- PtGe3Se3Te (P4/mmm, #123), +2% strain along [110], no Poisson relaxation: LDA (remark: doubtful) average DOS within approximately ±0.2 eV of the Fermi level 0.259 states/eV per atom
- Pb2TiNbO6 (P4/mmm, #123): MACE-MPA-0 (machine-learned potential) atomic volume 13 Å^3/atom
- VSi (Amm2), -1% uniaxial strain along [001]: PBEsol average DOS within approximately ±0.2 eV of the Fermi level 0.545 states/eV per atom, average electron speed at the Fermi level 4.460 10⁵ m/s
- SrC2N2S2 (C2/c), -1.6% uniaxial strain along [010]: HSEsol calculated lowest direct band-gap energy E_dir 4.900 eV